r²SCAN+rVV10 predicts that the NH3 + bare rutile SnO2(110) system (associative (non-dissociative) adsorption at 0.78 nm⁻²) (remark: depends on the slab's thickness) has an adsorption energy (negative if bound) of -1.98 eV.
r2SCAN meta-GGA gives an N vacancy near the interface of Si4O5N2 on Si(001) (3.4 Å into the amorphous Si4O5N2 from interface 1, at a site bonded to 3 Si) (remark: one site in one model; the defect moves or rebonds away from this site; includes a wider rearrangement of the stack; the same calculation in HSE06 missed its lab check) a transition level above valence band of Si (+1/0) of 0.65 eV.